Calculated properties

We ran PBEsol on HSE06 geometries on interstitial H (charge -1; 0.4 Å into the monoclinic HfO2 from the interface; nearest its centre are H at 0.0 Å, Hf at 1.9 Å and Hf at 2.0 Å) in a stack of layer of (001)-oriented m-HfO2 with an amorphous SiO2 underlayer (remark: atoms' shifts narrowly missed their lab check; one small model of the interface) and found that its initial-state Hf 4f XPS shift produced by the defect at a single atomic site 1.9 Å from its center is -0.60 eV, its initial-state Hf 4f XPS shift produced by the defect at a single atomic site 2.0 Å from its center is -0.46 eV, its defect-induced chemical shift of the oxygen 1s binding energy (initial state, one atom, lower-valued of 2 environments at 2.3 Å from the defect centre) is -0.73 eV, its initial-state contribution to the defect-induced O 1s binding-energy shift ΔEB of an individual atom 2.3 Å from the defect center (algebraically higher of 2 distinct shifts at that distance) is -0.32 eV, its initial-state O 1s XPS shift produced by the defect at a single atomic site 2.4 Å from its center is -0.64 eV and its defect-induced chemical shift of the oxygen 1s binding energy (initial state, one atom, lower-valued of 2 environments at 2.5 Å from the defect centre) is -0.57 eV.